{"formula": "tetragonal UFeGa5", "sg": "P4/mmm, #123", "xc": "r2SCAN meta-GGA", "DOS(E_F) [per eV per atom]": 0.46}
{"formula": "monoclinic Sc6As3SeS2", "sg": "C2/m, #12", "xc": "r2SCAN meta-GGA", "average volume of scandium atoms by Bader partitioning [Å^3]": 11.0, "average volume of arsenic atoms by Bader partitioning [Å^3]": 29.1, "average volume of selenium atoms by Bader partitioning [Å^3]": 28.7, "average volume of sulfur atoms by Bader partitioning [Å^3]": 26.4}
{"formula": "monoclinic La3Al2Si4", "sg": "C2/m, #12", "xc": "r2SCAN meta-GGA", "volume [Å^3/atom]": 22.3}
{"formula": "Nb2Au", "sg": "I4/mmm", "xc": "r2SCAN meta-GGA", "CIELAB lightness": 82, "CIELAB a*": 0.00, "CIELAB yellow-blue coordinate b*": 4, "chroma (C*_ab)": 4}